{"compound": "ZnPd2La", "space_group": "R-3m, No. 166", "method": "DFT (r2SCAN)", "plasma frequency [eV]": 4.62, "square root of the mean-square Fermi velocity [×10⁵ m/s]": 6.02, "ρ·λ [×10⁻¹⁶ Ω m²]": 14.6, "minimum unscreened plasma frequency [eV]": 3.45, "largest intraband plasma frequency [eV]": 5.11, "product of resistivity and electron mean free path along the most favourable axis [×10⁻¹⁶ Ω m²]": 12.4}
{"compound": "GaNi6Ge", "space_group": "P4/mmm, No. 123", "method": "DFT (r2SCAN)", "plasma frequency [eV]": 2.60, "square root of the mean-square Fermi velocity [×10⁵ m/s]": 2.07, "ρ·λ [×10⁻¹⁶ Ω m²]": 18.2, "minimum unscreened plasma frequency [eV]": 2.50, "largest intraband plasma frequency [eV]": 2.65, "product of resistivity and electron mean free path along the most favourable axis [×10⁻¹⁶ Ω m²]": 17.7}
{"compound": "InAu2Tb2", "space_group": "P4/mbm, No. 127", "method": "DFT (r2SCAN)", "plasma frequency [eV]": 3.79, "square root of the mean-square Fermi velocity [×10⁵ m/s]": 4.42, "ρ·λ [×10⁻¹⁶ Ω m²]": 17.4, "minimum unscreened plasma frequency [eV]": 2.87, "largest intraband plasma frequency [eV]": 5.16, "product of resistivity and electron mean free path along the most favourable axis [×10⁻¹⁶ Ω m²]": 10.1}
{"compound": "Zr6Rh7Ga16", "space_group": "Fm-3m", "method": "DFT (r2SCAN)", "plasma frequency [eV]": 2.27, "square root of the mean-square Fermi velocity [×10⁵ m/s]": 2.36, "ρ·λ [×10⁻¹⁶ Ω m²]": 24.4}
{"compound": "Ti8SrS16", "space_group": "P-3m1, No. 164", "method": "r2SCAN+rVV10", "plasma frequency [eV]": 2.06, "square root of the mean-square Fermi velocity [×10⁵ m/s]": 2.75, "ρ·λ [×10⁻¹⁶ Ω m²]": 33.3, "minimum unscreened plasma frequency [eV]": 0.07, "largest intraband plasma frequency [eV]": 2.52, "product of resistivity and electron mean free path along the most favourable axis [×10⁻¹⁶ Ω m²]": 22.2}
{"compound": "AlHfSc6", "space_group": "P4/mmm, No. 123", "method": "DFT (r2SCAN)", "plasma frequency [eV]": 1.88, "square root of the mean-square Fermi velocity [×10⁵ m/s]": 1.77, "ρ·λ [×10⁻¹⁶ Ω m²]": 26.5, "minimum unscreened plasma frequency [eV]": 1.69, "largest intraband plasma frequency [eV]": 2.20, "product of resistivity and electron mean free path along the most favourable axis [×10⁻¹⁶ Ω m²]": 20.3}
{"compound": "Ni3CuSe6", "space_group": "R3, No. 146", "method": "DFT (r2SCAN)", "plasma frequency [eV]": 3.15, "square root of the mean-square Fermi velocity [×10⁵ m/s]": 3.68, "ρ·λ [×10⁻¹⁶ Ω m²]": 19.7, "minimum unscreened plasma frequency [eV]": 2.97, "largest intraband plasma frequency [eV]": 3.23, "product of resistivity and electron mean free path along the most favourable axis [×10⁻¹⁶ Ω m²]": 18.6}
{"compound": "Ir3Y2Ge5", "space_group": "Ibam, No. 72", "method": "DFT (r2SCAN)", "plasma frequency [eV]": 2.45, "square root of the mean-square Fermi velocity [×10⁵ m/s]": 3.43, "ρ·λ [×10⁻¹⁶ Ω m²]": 31.5, "minimum unscreened plasma frequency [eV]": 2.38, "largest intraband plasma frequency [eV]": 2.49, "product of resistivity and electron mean free path along the most favourable axis [×10⁻¹⁶ Ω m²]": 30.4}